Q: What does r2SCAN give for hexagonal InCuY (space group P-62m)?
A: The 4d-projected electron count per Y site in the occupied bands is 2.2, the Y 4d-band center vs. EF (occupied states) is -2.07 eV, the 3d-projected electron count per Cu site in the occupied bands is 9.7, the Cu 3d-band center vs. EF (occupied states) is -3.28 eV, the 5s-projected electron count per In site in the occupied bands is 1.2 and the In 5s-band center vs. EF (occupied states) is -5.90 eV.

Q: What does r2SCAN+rVV10 give for orthorhombic Cu2GeSiTe4 (space group Fmm2)?
A: The 5s-projected electron count per Te site in the occupied bands is 1.8, the Te 5s-band center vs. EF (occupied states) is -12.02 eV, the 5p-projected electron count per Te site in the occupied bands is 4.4 and the Te 5p-band center vs. EF (occupied states) is -3.63 eV.

Task: estimate the r2SCAN+rVV10 result for orthorhombic Bi2ScCs3 (space group Ibam).
Answer: 5p-projected electron count per Cs site in the occupied bands 6.0, mean energy of the filled cesium 5p states measured from the valence band edge -9.95 eV, 3d-projected electron count per Sc site in the occupied bands 1.6, mean energy of the filled scandium 3d states measured from the valence band edge -1.04 eV, 6s-projected electron count per Bi site in the occupied bands 1.8 and mean energy of the filled bismuth 6s states measured from the valence band edge -9.73 eV

Q: What does r2SCAN+rVV10 give for monoclinic Pb3SBr4 (space group P21/m)?
A: The 6s-projected electron count per Pb site in the occupied bands is 2.0, the mean energy of the filled lead 6s states measured from the valence band edge is -6.87 eV, the 6p-projected electron count per Pb site in the occupied bands is 1.4, the 3p-projected electron count per S site in the occupied bands is 4.7, the mean energy of the filled sulfur 3p states measured from the valence band edge is -1.70 eV and the 4p-projected electron count per Br site in the occupied bands is 5.4.

Q: What does r2SCAN give for orthorhombic Zn3Cu2 (space group Imma)?
A: The 3d-projected electron count per Cu site in the occupied bands is 9.8, the Cu 3d-band center vs. EF (occupied states) is -3.46 eV, the 3d-projected electron count per Zn site in the occupied bands is 10 and the Zn 3d-band center vs. EF (occupied states) is -7.61 eV.

Task: estimate the r2SCAN result for tetragonal Ga4Ir5Mo (space group P4/mmm).
Answer: 4d-projected electron count per Mo site in the occupied bands 5.1, Mo 4d-band center vs. EF (occupied states) -3.22 eV, 5d-projected electron count per Ir site in the occupied bands 8.0, Ir 5d-band center vs. EF (occupied states) -3.43 eV, 4s-projected electron count per Ga site in the occupied bands 1.0 and Ga 4s-band center vs. EF (occupied states) -8.52 eV

Q: What does r2SCAN give for monoclinic In3Co2Y2 (space group C2/m)?
A: The 4d-projected electron count per Y site in the occupied bands is 2.1, the Y 4d-band center vs. EF (occupied states) is -2.00 eV, the 3d-projected electron count per Co site in the occupied bands is 7.8, the Co 3d-band center vs. EF (occupied states) is -2.13 eV, the 5s-projected electron count per In site in the occupied bands is 1.1 and the In 5s-band center vs. EF (occupied states) is -6.10 eV.

Task: estimate the r2SCAN result for tetragonal Fe5NbZr2B2 (space group P4/mbm).
Answer: 4d-projected electron count per Zr site in the occupied bands 3.1, Zr 4d-band center vs. EF (occupied states) -2.46 eV, 4d-projected electron count per Nb site in the occupied bands 4.2, Nb 4d-band center vs. EF (occupied states) -2.58 eV, 3d-projected electron count per Fe site in the occupied bands 6.9 and Fe 3d-band center vs. EF (occupied states) -1.67 eV